a freestanding (001)-oriented nonpolar Pbcn Hf0.5Zr0.5O2 thin film with a thickness of 4 cation layers (Miller indices referred to a 5.0 × 5.7 × 5.2 Å cell, alternating Hf and Zr planes, clean surface) was studied in r2SCAN+rVV10 (remark: not checked against measurements), where its specific surface energy (mean of both faces) equals 1.92 J/m^2, its excess energy over the monoclinic bulk crystal (space group P21/c) equals 976.7 meV per cation, its energy of the parent bulk crystal relative to the bulk monoclinic (P21/c) phase equals 131.8 meV per cation and its absolute vacuum-level difference between the two surfaces equals 0.00 eV.
The (211) surface of tetragonal WSi2 (tungsten silicide) [I4/mmm, #139] (outer planes as cut: Si/W/Si/Si at depths of 0.0/0.5/1.0/1.4 Å, axes: 3.2 × 3.2 × 7.9 Å) was studied in RPBE//rev-vdW-DF2 (remark: not checked against measurements), where its specific surface energy equals 2.14 J/m^2.
Within PBEsol on r2SCAN+rVV10 geometries, a free-standing slab model of the anatase (I41/amd) TiO2 (100) surface containing 8 cation layers (2×1 supercell, 4 H2O adsorbed on each surface per 72 Å² cell) (remark: the same calculation in r2SCAN+rVV10 missed its lab check) is found to have a specific surface energy (mean of both faces, relative to the crystal and free H2O at 0 K) of -0.14 J/m^2 and a ΔE_ads per H2O vs. the bare slab (exothermic if negative) of -0.933 eV.
Within RPBE//rev-vdW-DF2, the (10-10) surface of hexagonal Pd2Si (dipalladium silicide) [P-62m, #189] (outer planes as cut: Pd/Pd2Si/Pd/Si at depths of 0.0/1.5/3.0/3.4 Å) (remark: not checked against measurements) is found to have a specific surface energy (at mid-range chemical potentials) of 1.33 J/m^2.
The (11-21) surface of hexagonal NbSi2 (niobium disilicide) [P6422, #181] (outer planes as cut: NbSi2/Si/NbSi/Si at depths of 0.0/0.3/0.4/1.8 Å) was studied in RPBE//rev-vdW-DF2 (remark: not checked against measurements), where its specific surface energy equals 2.30 J/m^2.
Within PBEsol on r2SCAN+rVV10 geometries, an unsupported 6-cation-layer (011) slab cleaved from ferroelectric o-HfO2 (Pca21) (spontaneous polarization along c, positive termination takes up 1 OH⁻ and negative termination 1 H⁺, both per 37 Å²) (remark: not checked against measurements) is found to have a specific surface energy (mean of both faces, relative to the crystal and free H2O at 0 K) of 1.15 J/m^2, an energy with respect to the bulk monoclinic (P21/c) phase and isolated H2O at 0 K of 504.5 meV per cation, an energy of the parent bulk crystal relative to the bulk monoclinic (P21/c) phase of 60.0 meV per cation and an energy of reaction of the pristine film with H2O, per charge pair formed on its faces (negative if exothermic) of -3.194 eV.
a vacuum-separated ZrO2 (110) slab containing 6 cation planes and constructed from the tetragonal structure (space group P42/nmc) (indexed using lattice parameters 3.6, 3.6 and 5.2 Å, applied biaxial strain of -1.5%, nothing adsorbed) was studied in LDA on r2SCAN+rVV10 geometries (remark: not checked against measurements; it may have no barrier to the lower form; only metastable), where its specific surface energy (mean of both faces, relative to the equally strained crystal) equals 2.08 J/m^2, its energy relative to the unstrained bulk monoclinic (P21/c) phase equals 594.9 meV per cation and its absolute vacuum-level difference between the two surfaces equals 0.01 eV.
The (0001) surface of Ti5Si3 [P63/mcm] (outer planes as cut: Ti2/Ti3Si3/Ti2/Ti3Si3 at depths of 0.0/1.3/2.6/3.8 Å) was studied in optB88-vdW//rev-vdW-DF2 (remark: not checked against measurements), where its specific surface energy (at mid-range chemical potentials) equals 2.21 J/m^2.
Within r2SCAN on r2SCAN+rVV10 geometries, free-standing α-Ga2O3 in the corundum structure (R-3c, (0001) slab, thickness = 8 cation layers) (hkl relative to a 5.0 Å × 5.0 Å × 13.4 Å cell, unpassivated) (remark: not checked against measurements) is found to have a specific surface energy (mean of both faces) of 1.26 J/m^2, an energy relative to the bulk β (C2/m) phase of 241.0 meV per cation, an energy of the crystal that it was cut from relative to the bulk β (C2/m) phase of 28.6 meV per cation and an absolute vacuum-level difference between the two surfaces of 0.00 eV.
Within HSE06 on r2SCAN+rVV10 geometries, a free-standing (0001) film of 6 cation layers cut from layered hexagonal (P63/mmc) GaN (indexed on a 3.3 × 3.3 × 4.7 Å cell, bare) (remark: not checked against measurements) is found to have a specific surface energy (mean of both faces) of 0.32 J/m^2, an energy referenced to the bulk hexagonal wurtzite (P63mc) crystal of 556.4 meV per cation, an energy of the crystal that it was cut from relative to the bulk wurtzite (P63mc) phase of 493.2 meV per cation and an absolute vacuum-level difference between the two surfaces of 0.01 eV.
Within rev-vdW-DF2, the (100) surface of Rh2Si [Pnma] (outer planes as cut: Rh/Rh/Si/Si at depths of 0.0/0.7/1.1/1.4 Å, axes: 5.5 × 3.9 × 7.4 Å) (remark: not checked against measurements) is found to have a specific surface energy of 2.47 J/m^2.
Within r2SCAN+rVV10//rev-vdW-DF2, the (201) surface of orthorhombic RhSi (rhodium monosilicide) [Pnma, #62] (outer planes as cut: Si/Rh/RhSi/RhSi at depths of 0.0/0.3/0.6/1.6 Å, axes: 5.6 × 3.1 × 6.4 Å) (remark: not checked against measurements) is found to have a specific surface energy of 2.83 J/m^2.
Within PBEsol on r2SCAN+rVV10 geometries, a substrate-free SnO2 film (tetragonal rutile, P42/mnm) with (110) orientation and 4 layers of cations (2×1 supercell, 2 HCl adsorbed on each surface per 43 Å² cell) (remark: not checked against measurements) is found to have a specific surface energy (mean of both faces, relative to the crystal and free HCl at 0 K) of -0.30 J/m^2, an E_rel (refs. bulk P42/mnm rutile and free HCl, 0 K) of -99.5 meV per cation and a ΔE_ads per HCl vs. the bare slab (exothermic if negative) of -1.922 eV.
Within RPBE//rev-vdW-DF2, the (10-12) surface of hexagonal VSi2 (vanadium disilicide) [P6222, #180] (outer planes as cut: Si/VSi/V/VSi at depths of 0.0/0.4/0.8/1.2 Å) (remark: not checked against measurements) is found to have a specific surface energy (at mid-range chemical potentials) of 2.39 J/m^2.
Experimentally, the (100) surface of Cu (Fm-3m) has a surface energy of 1.7 J/m² (single crystal, (100) face, 300 K). The (100) surface of cubic Cu (copper) [Fm-3m, #225] (unreconstructed surface) was studied in r2SCAN+rVV10 on rescaled PBEsol geometries (remark: not checked against measurements), where its specific surface energy equals 1.99 J/m^2.
Within r2SCAN+rVV10//rev-vdW-DF2, the (101) surface of orthorhombic IrSi (iridium monosilicide) [Pnma, #62] (outer planes as cut: Si/Si/Ir2/Ir at depths of 0.0/0.5/0.7/2.4 Å, axes: 5.6 × 3.3 × 6.3 Å) (remark: not checked against measurements) is found to have a specific surface energy of 2.52 J/m^2.
The (601) surface of cubic TiN (titanium(III) nitride) [Fm-3m, #225] (stepped surface with (100) terraces, unreconstructed) was studied in RPBE on rescaled PBEsol geometries (remark: not checked against measurements), where its specific surface energy equals 1.25 J/m^2.
Within RPBE//rev-vdW-DF2, the (101) surface of Al3Ta [I4/mmm] (outer planes as cut: Ta/Al/Al/Al at depths of 0.0/0.9/1.8/2.6 Å, axes: 3.8 × 3.8 × 8.6 Å) (remark: not checked against measurements) is found to have a specific surface energy (at mid-range chemical potentials) of 3.22 J/m^2.
Within RPBE//rev-vdW-DF2, the (011) surface of orthorhombic NiSi (nickel monosilicide) [Pnma, #62] (outer planes as cut: Ni2/Si2/Si2/Ni2 at depths of 0.0/0.8/1.7/2.5 Å, axes: 5.2 × 3.4 × 5.6 Å) (remark: not checked against measurements) is found to have a specific surface energy of 2.12 J/m^2.
The (310) surface of CoSi [P213] (outer planes as cut: Co/Si/Si/Co at depths of 0.0/0.1/0.3/0.5 Å) was studied in rev-vdW-DF2 (remark: not checked against measurements), where its specific surface energy equals 2.27 J/m^2.
Within r2SCAN+rVV10//rev-vdW-DF2, a (201)-oriented cubic PdAl surface [P213, #198] (outer planes as cut: Al/Al/Pd/Pd at depths of 0.0/0.3/0.5/0.7 Å) (remark: not checked against measurements) is found to have a specific surface energy of 2.26 J/m^2.
Experiment gives Ti (phase not stated) a mean surface energy of 1.7 J/m² (high temperature, printed temperature unit doubtful). Within LDA on rescaled PBEsol geometries, the (01-16) surface of hexagonal Ti (titanium) [P63/mmc, #194] (stepped surface with (0001) terraces, unreconstructed) (remark: not checked against measurements) is found to have a specific surface energy of 2.33 J/m^2.
Within rev-vdW-DF2, the (102) surface of Ni2Si [Pnma] (outer planes as cut: Ni/Si/Si/Si at depths of 0.0/0.2/0.3/0.4 Å, axes: 5.0 × 3.7 × 7.0 Å) (remark: not checked against measurements) is found to have a specific surface energy (at mid-range chemical potentials) of 2.11 J/m^2, a specific surface energy (Si-poor limit) of 2.33 J/m^2 and a specific surface energy (Si-rich limit) of 1.89 J/m^2.
Within LDA on rescaled PBEsol geometries, the (7 7 -2) facet of cubic W (wolfram) [Im-3m, #229] (stepped surface with (110) terraces, unreconstructed) (remark: not checked against measurements) is found to have a specific surface energy of 3.90 J/m^2.
Within RPBE//rev-vdW-DF2, the (111) surface of cubic RhAl (rhodium aluminide) [Pm-3m, #221] (outer planes as cut: Rh/Al/Rh/Al at depths of 0.0/0.9/1.7/2.6 Å) (remark: not checked against measurements) is found to have a specific surface energy (at mid-range chemical potentials) of 2.14 J/m^2.